DFT results

Compound	Space group	System	Method	Density [g cm⁻³]	Mean NN distance [Å]	a [Å]	Unit-cell parameter b [Å]	Unit cell dimension c [Å]	Mean Ti–neighbor distance (6 nearest neighbors) [Å]
WTiO₄	Cmmm	1 + 1 superlattice	PBE	7.379	1.991	6.685	6.925	2.875	1.998